ωB97X-D3(BJ) predicts that the gas-phase oxidative addition Ir(EtCp)(CO) + CH3OH → IrH(CH3O)(EtCp)(CO) has an O–H distance in the product (broken bond) of 2.47 angstrom, a MBO(O···H) for the cleaved bond in the product of 0.00, a d(Ir–O) of the new bond in the product of 2.01 angstrom, a product Mayer bond order for the newly created Ir–O bond of 0.66, a d(Ir–H) of the new bond in the product of 1.58 angstrom and a product Mayer bond order for the newly created Ir–H bond of 0.88.